First-principles data

Compound  Theory  In-F distance (reacting bond in the first reactant) [Å]  In-F Mayer bond order (reacting bond in the first reactant)  Hirshfeld charge on the In in the first reactant [e]  Si-I distance (reacting bond in the second reactant) [Å]  Si-I Mayer bond order (reacting bond in the second reactant)  Hirshfeld charge on the Si in the second reactant [e]
exchange reaction InF₃(g) + SiH₂I₂(g) → InF₂I(g) + SiH₂FI(g)  ωB97X-D3(BJ)  1.92  0.91  0.99  2.41  1.18  0.24